{"formula": "CdBeZn₂S₄", "sg": "P3m1, no. 156", "xc": "TM", "remark": "doubtful: the cell isn't fully relaxed", "hole mass (harmonic mean over directions) [m_e]": 0.603}
{"formula": "MgGa₂S₂Te₂", "sg": "C2, no. 5", "xc": "r²SCAN", "remark": "doubtful", "mean electron mass [electron masses]": 0.27}
{"formula": "In4N3As", "sg": "P3m1", "xc": "SOGGA", "volume [Å³ per atom]": 17.9}
{"formula": "K2SrSnTe4", "sg": "I-42m", "case": "-1.5% uniaxial strain along [100]", "xc": "LDA", "computed band gap [eV]": 0.69}
{"formula": "Sc₂CuAl₃", "sg": "Cm, no. 8", "xc": "GGA-PBEsol", "longitudinal speed of sound in a polycrystal [km/s]": 6.810, "transverse speed of sound in a polycrystal [km/s]": 4.088, "elastic Debye temperature [K]": 520.9}
{"formula": "B2NP", "sg": "Pmc21", "xc": "r2SCAN+D3(BJ)", "hole mass (harmonic mean over directions) [m_e]": 0.297}
{"formula": "Mo₃Rh", "sg": "Pm-3n, no. 223", "xc": "r2SCAN+SOC", "density of states within about 0.2 eV of the Fermi level [states/eV per atom]": 1.245}
{"formula": "Sc2Ga3N5", "sg": "Imm2", "case": "on the lattice of Sc2Al3N5", "xc": "HSE", "computed smallest direct gap [eV]": 3.712}
{"formula": "Ag₂CdVTe₄", "sg": "I-42m, no. 121", "xc": "TM", "density of states within about 0.2 eV of the Fermi level [states/eV per atom]": 0.379, "spin polarisation near the Fermi level [%]": 90.81, "largest spin moment on one atom [μB]": 1.298}
{"formula": "BeCdGe2Bi4", "sg": "I-4", "xc": "GGA-PBEsol", "remark": "without LO-TO splitting", "top optical phonon [cm⁻¹]": 409}
{"formula": "BaCu2Te2", "sg": "P-3m1", "xc": "SevenNet-l3i5 (machine-learned potential)", "volume [Å³ per atom]": 28.1}
{"formula": "Ga3AlSb2As2", "sg": "Amm2", "xc": "GGA-PBEsol", "bulk modulus [GPa]": 59}
{"formula": "ErPtSb", "sg": "F-43m, no. 216", "xc": "PBEsol+SOC", "net moment [μB per atom]": 0.87}
{"formula": "BeZn₂SeTe₂", "sg": "Imm2, no. 44", "xc": "r²SCAN", "static permittivity": 9.9}
{"formula": "NbIrCuPt", "sg": "Pmmm", "xc": "MACE-MPA-0 (machine-learned potential)", "energy of formation [eV per atom]": -0.36}
{"formula": "Cd₂ZnSeTe₂", "sg": "I-4m2, no. 119", "xc": "LDA", "elastic Debye temperature [K]": 193.3}